DFT results

According to r2SCAN, a random solid solution of NiPt₀.₅Fe₀.₅ [P4/mmm] has a volume of 12.3 Å³/atom.
According to r2SCAN, a random solid solution of Hf₂Ge₀.₅Si₀.₅ [I4/mcm] has a volume of 18.9 Å³/atom.
According to r2SCAN, a random solid solution of CuAl₀.₅In₀.₅Se₂ [I4̄2d] has a volume of 23.0 Å³/atom.
At the r2SCAN level, a random solid solution of SrSi₀.₅Ge₀.₅O₃ [C2/c] shows a volume of 15.4 Å³/atom.